Relaxed structures from a DFT study of the reaction Se-Se + H2O → Se-OH + H-Se of one molecule with one Se-Se bond in amorphous As2Se3

They can include metastable forms, forms that only their symmetry keeps from distorting, and reference structures, such as a clean host or a free molecule. Many lattices were held, and may come from another functional. Learned potentials proposed many of the starting structures, and made any amorphous part.

A cell of the film with the gas or its products, at a minimum along the reaction's path (42 As, 2 H, 1 O and 63 Se atoms), relaxed in r2SCAN+rVV10:
108
Lattice="14.9012 -0.2211 -0.0206 -0.2177 14.3998 -0.0265 -0.032 -0.0269 14.0221" pbc="T T T"
Se 1.752 11.939 0.069
As 10.916 9.827 0.159
As 12.354 3.748 0.391
As 5.555 6.195 0.481
As 4.625 1.172 0.585
As 1.986 4.063 0.703
As 1.101 0.445 0.921
As 9.323 5.396 1.147
Se 1.253 6.358 1.282
Se 13.62 12.026 1.672
Se 0.493 2.685 1.937
Se 4.119 3.5 1.906
Se 6.317 10.71 1.863
Se 9.504 7.565 2.242
Se 8.333 2.585 2.415
As 3.951 10.484 2.36
As 8.661 12.656 2.424
Se 3.237 14.305 2.618
Se 10.811 13.856 2.654
As 14.709 10.14 2.756
As 7.177 7.539 2.855
As 6.646 0.989 3.013
Se 12.581 9.058 3.039
As 10.567 2.724 3.41
As 13.103 6.703 3.378
Se 4.053 8.306 3.42
Se 0.623 6.994 3.474
As 3.29 1.996 3.743
Se 9.294 10.724 3.773
As 7.081 9.79 3.955
Se 7.399 13.602 4.228
Se 14.802 0.206 4.26
O 2.704 4.608 4.324
H 1.819 4.998 4.421
H 3.333 5.347 4.395
Se 13.638 3.584 4.452
Se 3.778 11.527 4.539
Se 10.849 0.673 4.685
Se 5.474 1.96 4.877
As 7.384 6.027 4.872
Se 0.149 11.413 4.924
As 13.187 12.749 4.947
Se 10.102 4.337 5.123
As 4.147 9.394 5.621
Se 5.18 6.347 5.759
Se 12.825 6.823 5.766
As 13.885 1.664 5.892
Se 8.733 7.655 6.121
As 12.296 4.538 6.188
Se 1.853 9.052 6.333
Se 11.915 9.951 6.539
Se 1.209 2.427 6.841
Se 2.428 13.542 6.938
As 8.535 0.956 7.057
As 4.956 4.271 7.094
Se 2.043 5.58 7.222
Se 13.201 13.304 7.307
Se 7.331 3.882 7.421
Se 9.159 13.09 7.429
Se 5.704 11.747 7.504
As 13.656 10.952 7.902
Se 10.34 2.224 8.049
As 7.42 8.026 8.117
As 2.124 7.745 8.349
As 0.515 4.131 8.403
As 11.064 9.041 8.606
As 1.333 0.201 8.673
As 3.921 12.773 8.678
Se 8.787 9.908 8.758
Se 6.96 0.727 8.898
Se 14.693 7.728 8.869
As 7.384 12.797 8.995
Se 4.819 5.201 9.3
As 2.522 10.857 9.411
Se 3.137 1.612 9.579
As 7.107 4.546 9.756
Se 8.369 6.606 9.813
Se 13.24 1.473 9.927
Se 12.231 10.746 9.863
As 10.886 0.928 10.014
Se 0.863 12.437 10.145
Se 1.61 3.197 10.377
As 12.703 3.727 10.679
As 0.255 8.829 11.115
Se 3.986 10.679 11.353
As 10.413 2.94 11.473
As 3.973 7.543 11.711
As 9.309 12.133 11.714
Se 13.113 7.598 11.836
As 6.395 -0.065 11.902
Se 1.617 6.998 11.954
Se 9.828 8.864 12.243
As 3.052 12.768 12.284
Se 4.462 5.275 12.476
Se 8.005 10.287 12.633
Se 6.091 2.131 12.689
Se 13.985 3.821 12.694
Se 8.363 14.055 12.845
Se 14.225 -0.091 13.161
Se 2.565 1.274 13.257
As 14.271 11.944 13.325
Se 7.636 5.689 13.447
Se 11.092 12.147 13.377
Se 11.001 1.916 13.544
Se 11.035 5.579 13.531
Se 5.043 13.041 13.719
Se 4.883 8.429 13.779
Se 13.02 8.596 13.974

A cell of the film with the gas or its products, at a minimum along the reaction's path (42 As, 2 H, 1 O and 63 Se atoms), relaxed in r2SCAN+rVV10:
108
Lattice="14.9012 -0.2211 -0.0206 -0.2177 14.3998 -0.0265 -0.032 -0.0269 14.0221" pbc="T T T"
Se 13.037 8.582 -0.008
As 10.89 9.759 0.134
Se 1.733 11.882 0.143
As 5.626 6.124 0.414
As 12.376 3.538 0.461
As 2.232 3.956 0.505
As 4.671 1.033 0.595
As 1.094 0.452 0.934
As 9.294 5.271 1.19
Se 1.888 6.087 1.611
Se 13.561 12.022 1.649
Se 4.291 3.455 1.813
Se 6.319 10.703 1.832
Se 0.67 2.729 1.866
Se 8.459 2.075 2.06
Se 9.483 7.458 2.241
As 8.713 12.55 2.438
As 3.981 10.667 2.513
Se 3.182 14.331 2.733
As 7.14 7.487 2.761
As 14.674 10.123 2.758
Se 10.913 13.646 2.758
As 6.666 0.787 2.942
Se 12.488 9.167 3.106
As 10.537 2.478 3.278
O 2.091 5.473 3.345
Se 3.975 8.434 3.446
H 3.029 5.61 3.592
As 3.428 2.075 3.729
As 13.128 6.918 3.785
Se 9.308 10.609 3.776
As 7.086 9.712 3.896
H 1.084 6.71 4.177
Se 7.457 13.483 4.243
Se 14.851 0.311 4.256
Se 13.51 3.702 4.408
Se 10.865 0.553 4.714
Se 0.316 7.896 4.671
Se 4.108 11.581 4.741
Se 5.654 1.991 4.763
As 7.23 5.96 4.777
Se 9.825 4.107 4.858
Se 0.315 11.481 4.858
As 13.338 12.78 4.94
Se 4.93 6.132 5.445
As 4.51 9.367 5.664
As 13.853 1.78 5.843
Se 12.121 6.776 5.985
Se 8.48 7.642 6.037
As 11.925 4.414 6.074
Se 12.061 9.92 6.535
Se 2.311 9.354 6.693
Se 1.181 2.516 6.774
Se 2.472 13.558 7.046
As 8.471 0.882 7.065
As 4.872 4.234 7.051
Se 2.066 5.662 7.091
Se 7.259 3.83 7.315
Se 13.29 13.311 7.316
Se 9.114 13.03 7.461
Se 5.639 11.576 7.752
As 13.751 10.98 7.931
Se 10.245 2.201 8.026
As 7.411 7.979 8.182
As 0.502 4.25 8.298
As 2.293 7.673 8.462
As 11.158 9.006 8.589
As 1.347 0.269 8.717
Se 8.854 9.851 8.665
As 3.874 12.725 8.839
Se 6.89 0.656 8.911
Se -0.052 7.875 8.973
As 7.381 12.758 9.077
Se 4.871 5.348 9.175
Se 3.121 1.758 9.568
As 7.098 4.51 9.647
As 2.393 10.876 9.558
Se 8.504 6.476 9.701
Se 13.242 1.555 9.853
Se 12.281 10.733 9.853
As 10.9 0.966 9.995
Se 1.597 3.373 10.303
Se 0.831 12.584 10.28
As 12.767 3.771 10.749
As 0.275 8.774 11.227
Se 3.956 10.61 11.429
As 10.455 2.971 11.468
As 9.331 12.033 11.664
As 3.904 7.497 11.772
Se 13.107 7.541 11.88
As 6.177 14.215 11.9
Se 9.871 8.778 12.19
Se 1.574 7.008 12.286
Se 4.537 5.223 12.395
As 3.051 12.699 12.373
Se 8.02 10.177 12.555
Se 6.135 2.012 12.761
Se 14.025 3.699 12.784
Se 8.379 13.943 12.806
Se 14.244 -0.078 13.161
Se 2.619 1.141 13.247
As 14.278 11.946 13.341
Se 7.719 5.619 13.4
Se 11.094 12.069 13.35
Se 11.008 1.799 13.465
Se 11.127 5.455 13.707
Se 4.968 8.371 13.754
Se 5.083 12.935 13.771

A cell of the film after the reaction (42 As, 2 H, 1 O and 63 Se atoms), relaxed in r2SCAN+rVV10:
108
Lattice="14.9012 -0.2211 -0.0206 -0.2177 14.3998 -0.0265 -0.032 -0.0269 14.0221" pbc="T T T"
Se 13.01 8.75 0.047
Se 1.798 11.828 0.046
As 10.85 9.908 0.11
As 5.679 6.097 0.454
As 12.414 3.567 0.631
As 2.449 3.839 0.551
As 4.765 0.907 0.655
As 1.191 0.398 0.934
As 9.325 5.426 1.325
Se 13.693 12.095 1.636
Se 2.384 5.998 1.661
Se 0.805 2.686 1.888
Se 4.468 3.245 1.866
Se 6.287 10.795 1.96
Se 9.308 7.709 2.179
Se 14.37 6.477 2.436
Se 8.35 2.579 2.542
As 3.927 10.722 2.497
As 8.718 12.608 2.572
As 7.014 7.573 2.843
As 14.557 10.123 2.78
Se 10.855 13.836 2.812
Se 3.187 14.226 2.803
As 6.725 0.928 3.153
Se 12.284 9.428 3.159
O 2.416 5.46 3.405
Se 3.871 8.479 3.421
As 10.581 2.777 3.515
As 12.285 7.032 3.553
H 3.337 5.552 3.725
H 0.232 6.566 3.712
As 3.405 1.955 3.788
As 6.962 9.781 4.043
Se 9.202 10.651 3.965
Se 14.752 0.235 4.27
Se 7.482 13.561 4.374
Se 13.717 3.635 4.468
Se 3.846 11.601 4.74
Se 10.874 0.724 4.797
As 7.332 5.997 4.799
Se 0.199 11.448 4.878
Se 5.525 1.832 5.026
As 13.22 12.748 5.027
Se 10.151 4.418 5.219
Se 5.038 6.161 5.489
As 4.002 9.364 5.688
As 13.836 1.699 5.895
Se 12.855 6.921 5.907
Se 8.6 7.671 6.079
As 12.393 4.613 6.211
Se 1.686 8.941 6.282
Se 11.947 9.991 6.584
Se 1.184 2.374 6.887
Se 2.446 13.582 6.991
As 4.911 4.242 7.053
Se 1.965 5.52 7.088
As 8.587 1.039 7.155
Se 7.296 3.929 7.381
Se 13.307 13.297 7.396
Se 5.766 11.844 7.521
Se 9.235 13.192 7.578
As 13.707 10.937 7.978
Se 10.354 2.366 8.132
As 7.375 8.079 8.13
As 2.113 7.656 8.27
As 0.511 4.119 8.412
As 11.075 9.031 8.614
As 1.348 0.228 8.73
Se 8.798 9.942 8.678
As 3.935 12.764 8.717
Se 6.983 0.809 8.975
Se 14.747 7.536 9.06
As 7.396 12.878 9.071
Se 4.794 5.374 9.172
As 2.531 10.806 9.335
Se 3.168 1.659 9.604
As 7.031 4.628 9.708
Se 8.349 6.648 9.796
Se 12.26 10.695 9.915
Se 13.286 1.596 10.008
As 10.917 1.101 10.11
Se 0.898 12.368 10.16
Se 1.672 3.275 10.394
As 12.852 3.825 10.9
As 0.364 8.729 11.269
Se 3.972 10.511 11.273
As 10.514 3.105 11.592
As 9.343 12.135 11.649
As 3.998 7.46 11.771
As 6.215 14.257 11.893
Se 13.187 7.578 12.017
Se 9.834 8.864 12.2
As 3.105 12.61 12.246
Se 1.675 6.97 12.309
Se 4.63 5.188 12.417
Se 8.018 10.307 12.578
Se 8.398 14.018 12.828
Se 6.181 2.01 12.921
Se 14.072 3.738 12.954
Se 14.345 -0.084 13.134
Se 2.749 1.059 13.27
As 14.333 11.936 13.299
Se 11.142 12.179 13.291
Se 7.788 5.545 13.476
Se 10.987 1.909 13.601
Se 5.168 12.784 13.605
Se 5.055 8.346 13.765
Se 11.25 5.575 13.955

A cell of the film with the gas or its products, at a minimum along the reaction's path (42 As, 2 H, 1 O and 63 Se atoms), relaxed in r2SCAN+rVV10:
108
Lattice="14.635 -0.0197 0.0833 -0.0248 14.6683 -0.4297 0.09 -0.4382 14.8518" pbc="T T T"
Se 5.63 11.734 -0.281
As 2.052 4.82 -0.09
Se 7.504 6.268 -0.141
Se 11.361 0.546 0.063
As 10.623 9.509 0.073
Se 2.632 13.787 0.382
As 3.37 11.49 0.533
Se 4.092 5.966 0.556
Se 11.969 11.43 0.554
Se 13.804 9.976 0.834
Se 7.488 0.409 1.105
As 7.007 10.444 1.271
As 9.136 13.394 1.311
As 10.315 1.829 1.818
Se 12.798 6.517 1.758
Se 12.36 3.099 2.139
As 10.417 6.566 2.059
Se 0.428 1.231 2.341
Se 6.114 3.449 2.282
Se 1.052 7.907 2.345
Se 10.219 8.973 2.4
As 2.049 14.288 2.66
As 13.397 8.632 2.813
Se 0.636 12.318 2.786
Se 7.953 11.995 2.884
As 7.141 1.474 3.274
Se 10.469 -0.033 3.381
Se 7.06 7.186 3.371
Se 5.308 -0.05 3.625
Se 2.892 3.218 3.554
As 2.26 9.493 3.749
As 4.953 4.266 4.246
Se 14.35 4.736 4.419
Se 10.443 5.851 4.36
As 13.887 0.938 4.502
As 12.613 3.08 4.523
Se 3.52 7.591 4.613
As 8.045 5.537 4.822
Se 12.541 12.031 4.802
As 7.896 8.813 4.988
As 0.283 12.267 5.156
As 4.181 0.904 5.522
As 1.56 3.795 5.535
Se 0.807 9.936 5.629
Se 6.025 10.106 5.739
H 1.516 7.075 5.818
Se 5.797 2.707 5.92
Se 0.719 1.639 6.188
Se 11.306 8.764 6.154
Se 9.505 11.855 6.267
Se 4.968 13.706 6.449
Se 8.463 0.6 6.604
As 9.719 2.711 6.619
O 0.932 7.176 6.595
As 4.213 8.756 6.618
Se 7.968 7.082 6.701
As 11.701 11.039 6.833
As 12.049 0.121 7.075
H 1.547 7.098 7.351
As 9.838 13.899 7.564
As 12.376 5.51 7.655
As 12.821 7.916 7.844
Se 5.25 6.923 7.854
Se 11.386 2.161 8.244
Se 8.46 4.112 8.156
Se 3.508 13.53 8.284
As 3.623 4.201 8.383
Se 14.646 4.99 8.372
Se 13.477 13.956 8.374
As 6.82 2.432 8.798
Se 5.659 10.919 8.892
Se 3.169 6.469 9.12
As 7.625 9.537 9.191
Se 11.429 6.789 9.449
As 7.281 13.877 9.4
Se 2.203 2.598 9.605
As 14.517 3.15 9.888
Se 5.472 4.109 9.942
As 9.278 11.3 9.898
As 4.998 0.217 10.091
Se 1.88 9.595 10.107
As 11.868 13.781 10.197
Se 8.027 1.392 10.604
As 12.603 10.334 10.604
As 0.454 7.77 10.948
Se 7.714 6.469 11.03
Se 4.945 11.292 11.107
Se 6.819 8.647 11.257
Se 10.377 9.815 11.41
Se 8.081 12.777 11.39
Se 12.45 1.167 11.735
Se 13.176 12.421 11.665
As 3.54 9.409 11.822
Se 10.149 4.522 11.978
Se 14.461 4.161 12.129
As 2.078 4.952 12.29
Se 4.354 -0.162 12.358
Se 13.517 9 12.362
As 4.072 2.215 12.654
As 9.13 6.501 12.95
Se 1.574 7.22 13.003
As 10.455 1.303 13.094
Se 2.307 10.918 13.268
As 5.657 5.115 13.491
Se 6.216 2.785 13.627
Se 11.043 3.499 13.912
Se 8.62 10.114 14.268
Se 2.685 2.058 14.617

A cell of the film with the gas or its products, at a minimum along the reaction's path (42 As, 2 H, 1 O and 63 Se atoms), relaxed in r2SCAN+rVV10:
108
Lattice="14.635 -0.0197 0.0833 -0.0248 14.6683 -0.4297 0.09 -0.4382 14.8518" pbc="T T T"
Se 5.705 11.85 -0.185
As 10.652 9.511 -0.073
As 2.091 4.764 -0.021
Se 11.992 11.416 0.471
Se 2.787 13.889 0.541
Se 4.188 5.845 0.59
Se 13.823 9.954 0.742
As 3.495 11.597 0.765
Se 7.517 0.383 1.112
As 7.136 10.449 1.21
As 9.215 13.408 1.252
As 10.388 1.844 1.647
Se 12.808 6.451 1.654
As 10.415 6.527 1.848
Se 12.442 3.091 2.026
Se 6.046 3.281 2.229
Se 1.066 7.882 2.203
Se 10.192 8.917 2.238
Se 0.419 1.203 2.362
As 13.395 8.576 2.69
Se 0.645 12.292 2.689
Se 8.127 11.951 2.841
As 2.026 14.301 2.776
Se 6.856 7.242 3.216
Se 10.534 0.041 3.28
As 7.159 1.405 3.291
Se 5.394 14.454 3.353
Se 2.868 3.142 3.513
As 2.211 9.287 3.825
Se 10.268 5.761 4.135
As 4.93 4.206 4.176
As 12.598 3.134 4.418
Se 14.362 4.778 4.35
As 13.86 0.981 4.517
Se 12.323 12.02 4.529
As 7.851 5.557 4.615
As 7.602 8.849 4.895
Se 3.028 7.346 5.006
As 0.034 12.188 4.995
Se 0.446 9.799 5.383
As 1.568 3.826 5.474
As 4.198 0.85 5.555
Se 5.674 10.014 5.716
Se 10.974 8.764 5.78
Se 5.765 2.712 5.907
Se 0.669 1.726 6.21
Se 9.306 11.896 6.228
Se 8.451 0.608 6.545
Se 7.822 7.063 6.531
Se 4.983 13.689 6.535
As 9.686 2.724 6.574
As 11.5 10.983 6.551
As 3.992 8.65 6.805
As 11.968 0.104 6.967
As 12.391 5.521 7.297
As 9.789 13.9 7.536
As 12.42 7.969 7.562
H 0.839 9.36 7.716
Se 5.186 6.875 7.936
Se 8.394 4.096 8.101
Se 13.499 13.902 8.148
Se 11.379 2.143 8.171
Se 14.653 5.355 8.229
H 0.956 7.89 8.179
As 3.581 4.157 8.409
O 0.577 8.751 8.431
Se 3.55 13.479 8.398
As 6.806 2.377 8.77
Se 11.11 6.598 9.018
Se 5.745 10.912 9.096
Se 3.178 6.397 9.247
As 7.685 9.475 9.17
As 7.357 13.834 9.391
Se 2.047 2.66 9.6
As 14.459 3.531 9.799
As 9.443 11.18 9.8
Se 5.441 4.015 9.95
As 12.002 13.731 10.06
As 5.061 0.137 10.197
Se 2.497 9.563 10.42
As 12.769 10.205 10.431
Se 8.099 1.377 10.538
Se 7.832 6.318 10.967
As 0.896 7.836 11.06
Se 6.974 8.519 11.253
Se 10.551 9.712 11.318
Se 8.396 12.777 11.297
Se 5.456 11.192 11.444
Se 13.352 12.319 11.433
Se 12.714 1.065 11.621
Se 10.349 4.482 11.896
Se 14.489 4.474 12.057
Se 13.752 9.014 12.256
As 3.929 9.416 12.311
Se 4.372 -0.283 12.439
As 2.166 4.99 12.395
As 3.999 2.1 12.638
As 10.688 1.261 12.925
As 9.215 6.376 12.899
Se 1.81 7.252 13.204
As 5.698 5.016 13.471
Se 2.428 10.844 13.539
Se 6.155 2.669 13.573
Se 11.258 3.43 13.803
Se 8.666 10.158 14.149
Se 2.621 1.99 14.612
Se 7.705 5.6 14.654
Se 11.539 0.043 14.809

A cell of the film with the gas or its products, at a minimum along the reaction's path (42 As, 2 H, 1 O and 63 Se atoms), relaxed in r2SCAN+rVV10:
108
Lattice="14.635 -0.0197 0.0833 -0.0248 14.6683 -0.4297 0.09 -0.4382 14.8518" pbc="T T T"
Se 7.43 6.086 0.016
As 1.939 4.769 0.053
As 10.711 9.535 0.08
Se 2.892 14.017 0.484
Se 4.032 5.849 0.676
As 3.4 11.644 0.667
Se 12.072 11.396 0.825
Se 13.84 9.863 1.033
Se 7.362 0.184 1.102
As 7.048 10.319 1.23
As 9.101 13.276 1.304
Se 12.649 6.395 1.629
As 10.147 1.754 1.8
Se 5.862 3.077 2.104
As 10.295 6.467 2.072
Se 0.237 1.285 2.235
Se 12.123 3.105 2.174
Se 10.184 8.892 2.341
Se 0.906 7.473 2.721
As 2.011 14.567 2.665
Se 0.664 12.542 2.815
As 13.269 8.364 2.879
Se 7.9 11.892 2.874
As 7.036 1.3 3.229
As 1.944 9.566 3.25
Se 10.368 -0.082 3.373
Se 2.714 3.184 3.45
Se 7.153 7.375 3.442
Se 5.344 14.338 3.494
Se 4.114 8.492 3.583
As 4.85 4.19 4.004
As 13.693 0.889 4.382
Se 10.415 5.949 4.432
Se 14.195 4.666 4.47
As 12.442 3.017 4.555
Se 12.705 12.04 4.841
As 8.02 5.622 4.867
As 8.153 8.852 5.119
H 3.055 6.537 5.194
As 0.442 12.274 5.187
As 4.077 0.913 5.519
As 1.452 3.68 5.497
Se 1.136 9.951 5.492
Se 6.394 10.311 5.818
Se 5.617 2.824 5.865
As 4.411 8.949 5.946
Se 0.58 1.508 6.068
Se 9.62 11.998 6.065
O 3.157 6.447 6.163
Se 11.328 8.865 6.235
Se 5.024 6.668 6.495
Se 4.767 13.737 6.528
Se 8.375 0.67 6.604
As 9.615 2.795 6.628
Se 7.897 7.089 6.803
As 11.734 11.155 6.862
As 11.973 0.254 7.123
As 9.761 13.946 7.526
As 12.464 5.609 7.573
As 12.9 8.009 7.848
Se 8.321 4.141 8.181
Se 0.122 5.246 8.186
Se 11.292 2.288 8.259
H 2.663 7.095 8.434
Se 3.326 13.513 8.385
Se 13.4 14.067 8.408
As 3.676 4.466 8.561
As 6.686 2.459 8.796
Se 5.482 10.795 8.934
As 7.456 9.436 9.255
As 7.126 13.829 9.342
Se 11.559 6.821 9.445
Se 2.236 2.656 9.454
As 14.605 3.338 9.741
Se 3.051 6.491 9.724
As 9.148 11.234 9.793
As 4.859 0.187 10.129
Se 5.5 4.165 10.08
As 11.774 13.845 10.207
Se 1.749 9.603 10.31
Se 7.936 1.334 10.515
As 12.569 10.365 10.644
As 0.318 7.769 11.12
Se 7.721 6.506 11.245
Se 4.834 11.249 11.16
Se 10.306 9.822 11.328
Se 7.997 12.731 11.299
Se 6.703 8.647 11.381
Se 12.397 1.226 11.729
Se 13.055 12.477 11.696
Se 14.482 4.202 12.039
As 3.405 9.439 12.027
Se 10.219 4.708 12.116
Se 4.227 -0.191 12.396
As 2.039 5.006 12.479
Se 13.385 9.091 12.49
As 3.906 2.186 12.628
As 10.413 1.408 13.092
As 9.064 6.546 13.215
Se 1.401 7.234 13.201
Se 2.252 11.028 13.457
Se 6.072 2.742 13.558
As 5.579 5.089 13.571
Se 11.105 3.554 13.968
Se 8.699 10.137 14.259
Se 5.69 11.098 14.513
Se 2.515 2.013 14.594
Se 11.332 0.094 14.876

A cell of the film after the reaction (42 As, 2 H, 1 O and 63 Se atoms), relaxed in r2SCAN+rVV10:
108
Lattice="14.635 -0.0197 0.0833 -0.0248 14.6683 -0.4297 0.09 -0.4382 14.8518" pbc="T T T"
As 1.921 4.764 0.042
Se 7.433 6.039 0.029
As 10.716 9.524 0.08
Se 2.934 14.042 0.497
Se 4.018 5.83 0.68
As 3.402 11.66 0.682
Se 12.074 11.385 0.833
Se 13.843 9.854 1.043
Se 7.336 0.173 1.099
As 7.049 10.306 1.235
As 9.085 13.274 1.295
Se 12.648 6.386 1.63
As 10.124 1.759 1.783
Se 5.832 3.056 2.101
As 10.294 6.459 2.078
Se 0.233 1.286 2.229
Se 12.109 3.096 2.165
Se 10.19 8.883 2.342
Se 0.907 7.455 2.726
Se 0.679 12.543 2.8
As 13.269 8.349 2.886
Se 7.891 11.889 2.872
As 2.038 -0.088 3.097
As 7.024 1.292 3.226
As 1.937 9.557 3.235
Se 10.345 -0.074 3.36
Se 7.157 7.376 3.441
Se 2.702 3.186 3.451
Se 5.342 14.329 3.521
Se 4.119 8.504 3.571
As 4.841 4.188 4.001
As 13.688 0.884 4.373
Se 10.415 5.946 4.439
As 12.429 3.006 4.546
Se 14.176 4.661 4.465
Se 12.707 12.045 4.826
As 8.019 5.623 4.87
As 8.15 8.855 5.12
H 3.052 6.532 5.175
As 0.446 12.274 5.171
As 4.076 0.916 5.536
As 1.436 3.682 5.495
Se 1.13 9.949 5.476
Se 6.391 10.312 5.818
Se 5.613 2.832 5.867
As 4.406 8.951 5.938
Se 0.571 1.507 6.063
O 3.15 6.449 6.144
Se 9.622 12.01 6.059
Se 11.327 8.874 6.229
Se 5.016 6.669 6.481
Se 4.773 13.743 6.542
Se 8.379 0.681 6.61
As 9.618 2.804 6.641
Se 7.892 7.092 6.804
As 11.738 11.165 6.851
As 11.974 0.263 7.126
As 9.764 13.951 7.529
As 12.462 5.619 7.57
As 12.899 8.019 7.842
Se 8.321 4.148 8.193
Se 0.121 5.26 8.176
Se 11.298 2.294 8.27
H 2.663 7.104 8.431
Se 3.33 13.508 8.397
Se 13.408 14.07 8.401
As 3.683 4.477 8.556
As 6.687 2.463 8.803
Se 5.489 10.792 8.945
As 7.463 9.432 9.262
As 7.13 13.831 9.347
Se 2.237 2.664 9.435
Se 11.559 6.832 9.442
As 14.606 3.347 9.724
Se 3.055 6.502 9.72
As 9.157 11.232 9.794
As 4.86 0.184 10.138
Se 5.498 4.169 10.086
As 11.793 13.857 10.211
Se 1.766 9.616 10.32
Se 7.937 1.339 10.521
As 12.579 10.369 10.646
As 0.328 7.782 11.118
Se 4.856 11.246 11.175
Se 7.733 6.501 11.26
Se 10.318 9.828 11.336
Se 8.011 12.733 11.299
Se 6.712 8.642 11.387
Se 12.439 1.228 11.739
Se 13.073 12.481 11.692
Se 14.478 4.216 12.021
As 3.413 9.449 12.046
Se 10.244 4.72 12.125
Se 4.213 -0.203 12.399
As 2.038 5.006 12.471
Se 13.398 9.101 12.494
As 3.889 2.175 12.623
As 10.438 1.422 13.074
As 9.062 6.532 13.238
Se 1.408 7.235 13.197
Se 2.255 11.039 13.471
Se 6.05 2.72 13.566
As 5.574 5.071 13.583
Se 11.13 3.559 13.973
Se 8.7 10.124 14.263
Se 5.684 11.07 14.513
Se 2.478 2.005 14.576
Se 11.305 0.083 14.866

A cell of the film after the reaction (42 As, 2 H, 1 O and 63 Se atoms), relaxed in r2SCAN+rVV10:
108
Lattice="14.5359 -0.3876 0.4641 -0.3827 14.5631 0.4318 0.491 0.4593 14.5734" pbc="T T T"
Se 4.686 6.076 0.359
As 2.587 -0.044 0.522
Se 1.246 1.976 0.53
Se 1.558 8.26 1.058
As 7.356 1.223 1.284
Se 8.823 12.993 1.513
Se 11.214 6.758 1.64
As 6.517 12.216 1.567
As 5.885 8.837 2.014
Se 6.029 3.088 2.066
As 12.924 5.095 2.119
Se 2.97 11.339 2.121
As 12.664 8.63 2.218
Se 1.8 5.235 2.413
As 12.772 11.85 2.381
As 9.297 3.826 2.495
Se 7.744 7.343 2.494
Se 10.886 10.275 2.502
As 2.154 2.807 2.573
As 4.156 5.711 2.687
Se 5.554 14.096 2.731
Se 8.83 1.544 3.184
Se 11.591 3.399 3.195
Se 4.151 8.002 3.475
Se 6.471 10.692 3.457
Se 12.174 13.736 3.695
Se 0.225 2.347 3.911
As 1.447 11.496 3.975
Se 13.455 8.195 4.445
Se 2.144 13.707 4.649
As 7.144 6.93 4.78
Se 8.742 5.221 5.31
As 11.453 7.077 5.315
Se 9.223 12.523 5.415
As 1.263 3.839 5.5
Se 2.627 10.223 5.702
Se 8.344 8.821 5.752
As 12.911 12.92 5.849
Se 12.529 4.973 5.902
Se 3.008 2.287 6.234
Se 6.5 14.385 6.167
As 11.079 11.233 6.253
As 4.79 12.64 6.384
Se 12.514 0.373 6.477
Se 1.017 7.041 6.526
H 7.39 1.965 6.892
Se 4.459 6.013 6.905
As 1.296 13.582 6.9
Se 9.643 1.593 6.983
O 8.136 2.597 6.982
Se 13.785 9.826 7.394
As 8.038 13.051 7.429
H 13.523 0.234 7.546
As 1.401 11.168 7.521
Se 8.235 5.57 7.575
Se 11.297 7.81 7.636
Se 6.282 11.264 7.731
Se 14.459 3.144 7.907
As 8.891 7.913 7.888
As 13.666 5.437 7.967
Se 3.386 13.529 8.155
As 2.537 6.55 8.288
Se 5.3 2.291 8.418
As 5.679 7.348 8.524
As 2.951 2.919 8.571
Se 10.917 11.82 8.599
Se 3.612 8.698 8.784
As 10.2 1.592 9.396
Se 11.298 3.77 9.38
As 12.548 10.194 9.42
Se 1.506 1.097 9.457
Se 6.323 14.021 9.945
Se 5.483 5.481 10.045
Se 8.368 2.861 10.24
As 7.935 10.908 10.181
As 6.266 1.607 10.499
Se 14 11.818 10.619
As 1.667 9.508 10.861
Se 14.704 4.251 11.139
Se 6.371 9.356 11.233
As 0.847 2.432 11.406
Se 3.08 11.471 11.404
Se 8.809 6.58 11.473
Se 9.838 10.077 11.529
As 12.287 4.187 11.575
Se 12.192 13.002 11.579
As 3.804 0.797 11.798
Se 3.125 3.164 11.789
As 7.044 12.673 11.794
Se 2.763 7.714 11.984
As 6.51 6.167 12.094
Se 9.018 13.887 12.421
Se 12 2.016 12.524
As 8.253 8.628 12.628
Se 6.717 3.923 12.897
Se 14.515 9.212 13.15
Se 3.926 10.876 13.473
Se 1.581 14.315 13.49
As 1.029 7.694 13.7
As 11.93 11.826 13.685
Se 5.144 0.839 13.829
As 9.444 12.149 14.036
Se 13.671 4.38 14.586
As 5.109 4.091 14.701
Se 10.008 4.053 14.675
As 11.984 2.677 14.888
As 1.968 11.028 14.899
Se 12.781 13.642 15.003
